DFT results

Q: What does r2SCAN+rVV10 give for a free-standing α-Al2O3(10-10) thin film (corundum, R-3c, 12 cation layers) (indexed in a 4.8 × 4.8 × 13.0 Å basis, double-sided NH3 adsorption, 3 per side per 62 Å² cell) (remark: not checked against measurements)?
A: The surface stress along the cell's 4.75 Å edge (positive if tensile) is -0.56 N/m, the surface stress perpendicular to the cell's 4.75 Å edge (positive if tensile) is -0.19 N/m and the magnitude of the shear surface stress along the cell's 4.75 Å edge is 0.57 N/m.